Computed values

compound; space group; case; theory; remark; result
4H-SiC; P6_3mc; substitutional aluminum on the carbon site (AlC), at a cubic (k) C lattice site, total spin moment 0 μB in the +5 charge state and 1 μB in the +4 charge state; r2SCAN; "it has rearranged away from the named sites; an unsure charge correction; one charge would lose its carrier to a band; such energies were too low in their lab check"; "vertical optical emission energy, conduction band to defect, charge +5 before capture 2.54 eV; optical ionization energy (vertical) for hole detrapping from charge +5 0.07 eV"
wurtzite AlN; P63mc; Zn on Al's site next to a vacancy of N, net spin 1 μB at charge -1 and 0 μB at charge -2; HISS; such values missed their lab check; "vertical excitation energy from the defect level to the CBM, initial charge state -2 1.40 eV; vertical photoluminescence energy for hole capture at charge -2 5.21 eV"
InGaZnO4; P2/m; magnesium-fluorine pair (Mg_Zn–F_i), ordered-cation model, N↑ − N↓ equivalent to 1 μB at q = 0 and 0 μB at q = -1; r2SCAN; "the same atoms are lower as another defect; such values missed their lab check"; "effective vibrational quantum ħΩ at charge 0 along the generalized coordinate Q between charge states 0 and -1 22 meV; Franck–Condon shift dFC in charge state -1, from the geometry of charge state 0 0.41 eV; HR factor, q = -1, starting at the q = 0 geometry 9.3; effective vibrational quantum ħΩ at charge -1 along the generalized coordinate Q between charge states 0 and -1 27 meV; PL FWHM (0 K, electron capture, initial charge 0) 0.36 eV"
hydroxylated α-quartz SiO2(0001) (9.7 geminal OH/nm²); -; "Si atom (in Cl5Si2; bonded to 3 Cl and Si) of the adsorbed product of the step O-H* + Si2Cl6 → O-Si(SiCl3)Cl2* + HCl (SiCl3 = trichlorosilyl), surface concentration Γ = 0.70 nm⁻²"; r2SCAN+rVV10; the product may have lower forms; "shortest Si–Cl bond length 2.03 angstrom; maximum bond distance r_max(Si–Cl) 2.05 angstrom; r(Si-Si) 2.34 angstrom; z coordinate relative to the highest non-hydrogen atom of the slab without adsorbate 3.0 angstrom"
hfac loss from BOC(CF3)(CHC(CF3)(O))* to give B* and hfac* on Ir(100); -; hfac: hexafluoroacetylacetonate; rev-vdW-DF2; -; "stretched B-O bond length in the TS geometry (bond breaking) 2.02 angstrom; modulus of the imaginary harmonic frequency of the transition structure on a rigid slab 272 cm⁻¹; net atomic Bader charges summed over the adsorbate in the transition state -0.63 e; zero-point energy correction to the forward activation energy -0.02 eV"
monoclinic ZrO2; P2_1/c; substitutional tungsten on the zirconium site (WZr), charge 0, spin 1, about C1 symmetry, nucleus: O with 1 W at 2.02 Å and 2 Zr at 2.07 to 2.18 Å, 2.02 Å from the atom with the most spin; DD-PBE0 on HSE06 geometries; -; "isotropic ¹⁷O HFCC -0.39 MHz; axial component of the ¹⁷O hyperfine tensor, (A∥ − A_iso)/2 -2.11 MHz; e²qQ/h for ¹⁷O -2.17 MHz; spin density integrated over the atom's Voronoi cell 0.055 electrons"
GaN; P6_3mc; Na_i at the threading screw dislocation (b = c), Burgers vector b = [0001], ξ ∥ [0001], most stable core structure found, defect spacing of 10.4 Å along the dislocation line; r2SCAN; not checked against measurements; charge transition level ε(+1/-1) at the dislocation core, relative to the bulk VBM 1.63 eV
reaction TiCpCl3* → Ti(cyclo[CCHCHCHCH])Cl3* + H* on Al-terminated Al3Ti(110) precovered with 2.9 CH3CH(CH2)CH3 per nm²; -; 1.4 nm² surface supercell; RPBE//rev-vdW-DF2; "the program warned about an electronic state; the layer rearranges into a higher form than its reference, and a lower one may exist; the search may have missed a lower arrangement of the layer; the reactant is unbound in this method, so this means little"; activation energy from the adsorbed reactant 2.20 eV
amorphous In-Zn-O with In:Zn = 1:3; -; "O atom (bonded to 1 In and 3 Zn; 3.49 Å from the defect) at interstitial H (charge -1; as H on metal; nearest metals Zn at 1.6 Å, Zn at 1.7 Å, In at 3.0 Å, Zn at 3.0 Å and In at 3.1 Å)"; r2SCAN; "not checked against measurements; a learned potential made the glass; the structure isn't a minimum in HSE06; usually not the lowest form at this charge; without the cell's charged background, about 0.2 eV higher per unit of positive charge; with the core hole its sign may differ"; "initial-state O 1s core-level shift (CLS) from the mean O binding energy in the defect-free film 0.37 eV; defect-induced initial-state shift in the O 1s binding energy of the same atom 0.24 eV"
beta-Ga2O3; -; sulfur-vacancy pair (SO–VGa), Ga site: 4-fold O coordination, mean distance 1.84 Å, O site: 3-fold Ga coordination, mean distance 1.91 Å, net moment 0 μB (q = -1) and 1 μB (q = -2), metastable geometry for q = -1; DD-r2SCAN; "the same atoms are lower as another defect; a lower electronic state was found; one charge is never the lowest (negative U); one vibration describes it poorly; such barriers missed their lab check, and real ones can be far lower"; classical electron trapping barrier from configuration-coordinate potential energy curves, defect charge -1 before capture 0.18 eV
gas-phase dissociative electron attachment e⁻ + VCp(OH) → VCp⁻ + OH; -; -; ωB97M-V//ωB97X-D3(BJ); "not checked against measurements; a ground state's spin is unsure"; 0 K thermochemical threshold energy 5.10 eV
CoCp2 adsorbed on Si(110), with one H on each top Si atom; -; 0.80 intact molecules per nm²; r2SCAN+rVV10; -; "minimum non-bonding separation of adsorbate C from surface Si 3.46 angstrom; largest change in cobalt-carbon bond length on adsorption -0.055 angstrom; largest Δr(C–C) upon adsorption 0.026 angstrom"
H3PO4-assisted SiF3-NHSi(NH2)3 + H2O reaction (aqueous Si–N cleavage, silicon nitride cluster model); -; microsolvated by 3 extra waters, 1 mol/L etchant, associative route; r2SCAN-D4/SMD//B3LYP-D4; this method missed its lab check; "free energy of adduct intermediate IM3 with respect to the isolated reactants at 25 °C -32.9 kJ/mol; Gibbs free energy change at 25 °C on going from the separated reactants to transition state 4 (breaking of the Si-N bond) -34.8 kJ/mol; G(product complex) − G(separated reactants) at 25 °C -68.2 kJ/mol"
gaseous MnCp(C2H4)(CO)2; -; name: dicarbonyl(cyclopentadienyl)(ethylene)manganese; ωB97M-V//ωB97X-D3(BJ); not checked against measurements; "VIE 7.31 eV; VDE of the anionic complex of weakly interacting fragments 1.65 eV"
germanium (100) surface (2×1) whose dimers each carry one hydrogen atom and one SH group, with all the groups on the same side of the row; -; "Al atom (in C2H6Al; bonded to 2 C, and to 2 S of the surface) of the adsorbed product of the step S-H* + AlMe3 → S-AlMe2* + CH4, surface concentration Γ = 0.78 nm⁻²"; r2SCAN ΔSCF on r2SCAN+rVV10 geometries; "not checked against measurements; the product may have lower forms"; "Al 2p3/2 chemical shift referenced to Al bonded to 3 C in trimethylaluminum (TMA) vapor -1.54 eV; Al 2p3/2 ΔEi, initial-state part, relative to Al bonded to 3 C in gaseous TMA (AlMe3) 0.54 eV; core-hole screening contribution to the Al 2p3/2 BE shift, referenced to Al bonded to 3 C in gaseous Al(CH3)3 -2.08 eV"
clean Re(0001); -; ordered monolayer of the amine C18H39N (R-NH2 → RNH2*, R = octadecyl), surface density 4.36 molecules per nm², 2 in each cell; rev-vdW-DF2; this kind of calculation missed its lab check; film thickness from the topmost atom of the uncoated substrate to the topmost atom of the monolayer, ignoring hydrogen 19.7 angstrom
amorphous In-Ga oxide (In:Ga = 3:1); -; "O atom (bonded to 3 In and 1 Ga; 3.00 Å from the defect) at an O vacancy holding two H (charge +2; as one H on metal and a hydroxyl; the missing O was bonded to 2 In and 2 Ga; nearest metals Ga at 1.8 Å, In at 2.4 Å, Ga at 2.4 Å, In at 2.4 Å and Ga at 3.4 Å)"; HSE06 on r2SCAN geometries; "such values missed their lab check; a learned potential made the glass"; ¹⁷O C_Q -3.51 MHz
near-interface H interstitial at HfO2 on GaN(0001); -; 2.5 Å from interface 1 on the GaN side, Ga-polar GaN(0001)/HfO2, bound to 1 N in the +1 charge state and 3 Ga in the -1 state; TASK; "one site in one model; shallow levels aren't counted"; "lowest-energy charge state with the Fermi level at the GaN valence band edge 1 e; stable charge state for the Fermi level at the GaN conduction band minimum -1 e"
hydroxylated (0001) surface of α-Al2O3, with terminal and bridging OH at 5.1 and 5.1 nm⁻² respectively; -; etch step *Al + *OH + HBr(g) → *Al-Br + H2O(g) (HBr turning OH into H2O), 1.37 nm² supercell; HSE06-D3(BJ)//r2SCAN+rVV10; other bonds change too; "calculated band gap Eg of the thin slab after reaction (surface states included, any gas-phase product removed) 5.90 eV; position of the slab's highest occupied electronic level after the step and loss of any gaseous product (vacuum level set to zero) -7.67 eV; vacuum-aligned lowest unoccupied level of the product slab, free of gaseous products -1.77 eV"
H2O* → OH* + H* on Ru(10-15) precovered with 5.9 C2H5/nm²; -; 1.35 nm² surface supercell; r2SCAN+rVV10//rev-vdW-DF2; "the same calculation in rev-vdW-DF2 missed its lab check on clean surfaces' barriers; the layer rearranges into a lower form than its reference; the layer has a lower arrangement that the search missed; the search may have missed a lower arrangement of the layer"; reverse activation energy relative to the separately adsorbed products 1.34 eV
step in which adsorbed CCHCH2CHCCHCHC and adsorbed O react to give adsorbed CCHCHCHCCHCHC and adsorbed OH on Pt(111); -; -; harmonic transition-state theory on RPBE//rev-vdW-DF2; -; "log10(kf/s⁻¹) at 200 °C, per site at unit coverages -0.7; log10(kf/s⁻¹) at 300 °C, per site at unit coverages 1.8; log10(kf/s⁻¹) at 400 °C, per site at unit coverages 3.5; log10 of the reverse reaction rate per site in s⁻¹ at unit coverages and 300 °C 2.6"
a single S adatom on bare TiN(111), ending in Ti; -; -; transition-state theory on r2SCAN+rVV10 with rev-vdW-DF2's prefactor; "this method missed its lab check on barriers; the program warned about an electronic state; the slab's magnetism may be an artefact"; "k_hop per path along the easiest direction (T = 25 °C) 4e+07 s⁻¹; k_hop per path along the easiest direction (T = 100 °C) 3.6e+08 s⁻¹; k_hop per path along the easiest direction (T = 250 °C) 4.4e+09 s⁻¹; k_hop per path along the easiest direction (T = 400 °C) 1.8e+10 s⁻¹"
t-Hf0.5Zr0.5O2:Pr (P42/nmc) with 6.25% Pr on the cation sublattice and 1.56% charge-compensating V_O on the O sublattice; -; 0 GPa, Hf15Zr15Pr2O63 quasirandom supercell, single configuration; PBEsol; "the same calculation in r2SCAN+rVV10 missed its lab check; the tetragonal cell is distorted, and is tetragonal only on average"; relative energy (polar Pca2_1 phase = 0) 16.8 meV per formula unit
amorphous InGaZnO4 capped with amorphous SiO2 (model no. 2); -; "Si atom (bonded to 4 O at 1.60 to 1.80 Å; 3.3 Å from the defect's centre; 1.6 Å into the amorphous SiO2 from the interface) at an O vacancy with added H (charge +3; 0.3 Å into the amorphous InGaZnO4 from the interface) in a stack"; r2SCAN ΔSCF on HSE06 geometries; "atoms' shifts narrowly missed their lab check; one small model of the interface; includes a wider rearrangement of the stack; atoms move off their sites; the passivant doesn't stay bonded at the defect; the frozen core made Si's shifts 12% too large in test molecules"; Si 2p CLS vs. mean BE inside defect-free a-SiO2 1.00 eV
V_O–H complex near the o-Hf0.5Zr0.5O2(100)/a-SiO2 interface; -; in o-Hf0.5Zr0.5O2, 5.9 Å away from interface 1; HSE06; "one site in one model; this method missed its lab check"; Fermi contact coupling of 91Zr at the atom carrying the most spin, charge state 0 31.5 MHz
Ta2N; P-31m; Na impurity, chemical potentials bounded by the elemental phases or spontaneous vacancy formation, competing compounds not considered; optB86b-vdW on r2SCAN geometries; not checked against measurements; "equilibrium interstitial diffusion activation energy Q in the Ta-rich limit, measured from its lowest-energy site 6.76 eV; equilibrium interstitial diffusion activation energy Q in the N-rich limit, measured from its lowest-energy site 8.31 eV"
gas-phase dissociation BMe2(CH2Ph) → BMe2 + CH2Ph; -; -; B2GP-PLYP-D3(BJ)//ωB97X-D3(BJ); "not checked against measurements; spin-contaminated"; bond dissociation energy at 0 K 3.97 eV
bilayer of H-WSeTe (Te-W-Se from the bottom) on H-WSeTe (Se-W-Te from the bottom) midway between AbA BcB and AbA CaC stacking; -; stacking sequence read from the bottom up, capital letters denote anions; rev-vdW-DF2; "not checked against measurements; sensitive to the choice of valence shells"; "total energy referenced to the AbA BcB-stacked structure 17.16 meV per unit cell; spacing of the atomic planes bounding the van der Waals gap 3.687 angstrom"
scission of surface-bound Mo(C6H6)2 into surface-bound Mo(C6H6) and C6H6 on Mo(321) predosed with O to 10.8 atoms/nm²; -; 1.67 nm² surface supercell; harmonic transition-state theory on rev-vdW-DF2; "this method missed its lab check on clean surfaces' barriers; the barrier may be far too high, as the top wasn't joined to the reactant; no saddle, as the path falls straight to the products; may be too fast, as any rise to the separated fragments isn't counted"; log10 of the reactive sticking probability at 300 °C, assuming no blocking by the layer -11.6
Cl-doped MgZnO2 (Pmc2₁) with 1.56% of the O sites replaced by Cl (6.6×10²⁰ cm⁻³); -; ordered alloy, periodic array of neutral dopants, site beside 2 Mg and 2 Zn, at the undoped r2SCAN lattice, site symmetry m; r2SCAN; "not checked against measurements; another form is close in energy, and other methods may prefer it"; "⟨dNN⟩ around Cl 2.419 angstrom; minimum nearest-neighbour distance of Cl 2.385 angstrom; longest first-neighbour distance around the chlorine atom 2.515 angstrom; distance of Cl from the ideal lattice position 0.13 angstrom; mean bond distance between the atom to be replaced and its first neighbours in the perfect host crystal 1.977 angstrom; mean Δa/a0 (free cell) 0.387 %"
an extra In atom in amorphous Zr41Si11N48; -; relaxed from the largest voids, mean over sites; RPBE on r2SCAN geometries; "not checked against measurements; a learned potential made the glass; the glass settled further at some sites"; heat of solution relative to bulk In 1.66 eV
polar orthorhombic HfO2; Pca2_1; substitutional indium on the hafnium site (InHf), charge -2, spin 1/2, about C1 symmetry, nucleus: O with 3 Hf at 2.05 to 2.14 Å, 2.55 Å from the atom with the most spin; r2SCAN on HSE06 geometries; "this charge is never the stable one; the electron may be partly the host's own; in a test radical the isotropic part was over 25% off the all-electron value"; "isotropic ¹⁷O HFCC -63.9 MHz; axial component of the ¹⁷O hyperfine tensor, (A∥ − A_iso)/2 -3.65 MHz"